First-principles data

Q: What does PBEsol give for RbAg2RhF6 in R-3 (+1.6% biaxial strain in the (11-20) plane, other dimensions held)?
A: The wavenumber of the lowest-lying optical phonon at the Brillouin zone centre (negative if imaginary) is 56.21 cm⁻¹, the mean high-frequency relative permittivity is 3.146 and the isotropically averaged refractive index n(λ → ∞) is 1.774.